* ZrTa [Cmmm], (010) surface, 7.2 Å film: r2SCAN+D3(BJ)-ATM+SOC (remark: doubtful) D(E_F) 1.658 states/eV per atom
* orthorhombic CdMgSe2 [Pmn2_1, orthorhombic], (0 1 0) facet, film thickness 8.5 Å: GGA-PBEsol mean nearest-neighbor separation 2.564 Å, z_max − z_min of the slab's atomic positions 6.709 Å, smallest interatomic separation 2.545 Å
* monoclinic SnHfS4 [P2/m, monoclinic], freestanding sheet, 2L: HSEsol calculated E_g 1.02 eV
* Sr2RuFeO6 [Fm-3m]: GGA-PBE (remark: not the ground state) spin polarization ratio near the Fermi energy 32.81 %, largest on-site spin moment 3.447 μB
* SnO2 [P3221], (0001) surface, 14.6 Å film: r²SCAN surface formation energy 0.66 J m⁻²
* tetragonal Au2Ti [I4/mmm, tetragonal], (0 0 1) facet, film thickness 16.9 Å: GGA-PBEsol surface formation energy 1.96 J m⁻²
* monoclinic HfTeS2 [P2_1/m, monoclinic], freestanding sheet, 1L nanosheet: PBE+D3(BJ) (remark: doubtful: differences from other cells or methods may come from unequal k-meshes, smearings or other settings) cleavage energy 0.51 J m⁻²
* niggliite (SnPt), Ga-for-Pt substitution (Ga_Pt), 1 in every 16 substituted: GGA-PBE substitutional energy 1.30 eV
* SiO2 [P1], P substituting for O (site 6 of 8), 1 in 16: LDA (remark: doubtful: it includes the strain energy of another functional's geometry) substitutional energy 6.10 eV
* tetragonal Cr3W2Ta3N4 [P4mm, tetragonal]: revPBE (remark: doubtful: it includes the strain energy of another functional's geometry) E_f -0.49 eV/atom
* GeSi4 [Cm], Sb substituting for Si (site 1 of 8), 1 in 24: vdW-DF-cx (remark: doubtful: it includes the strain energy of another functional's geometry) substitutional energy 1.12 eV
* rhombohedral Ga2NP [R3m, rhombohedral], (11-20) facet, film thickness 3.5 Å: GGA-PBEsol calculated E_g 2.39 eV
* cubic CoMoSi [F-43m, cubic]: GGA-PBE magnetization M 0.25 μB/atom
* TiSn2S6 [P-3m1], Zr substituting for Sn, 1 in 8: PET-OMat-S (machine-learned potential) (remark: doubtful: it includes the strain energy of another functional's geometry) substitutional energy -2.93 eV
* GaBBi2 [P3m1], neutral Ga interstitial, 36-atom cell: PBE+D3(BJ) DOS within ~0.4 eV of E_F 0.269 states/eV per atom
* monoclinic MoWS4 [C2/m, monoclinic], freestanding sheet, 2L: vdW-DF-cx EA 4.09 eV